First-principles data

V_O–S complex near the a-HfO2/a-In2O3 interface, distance from interface 1 into the amorphous In2O3: 2.4 Å
functional: TASK
remark: one site in one model; a metastable level in HSE06; the glass itself may hold the carrier; the passivant doesn't stay bonded at the defect; includes a wider rearrangement of the stack; the same calculation in HSE06 missed its lab check
trap energy E_T − E_V for the +5/+4 transition, with respect to the a-In2O3 valence band: 0.77 eV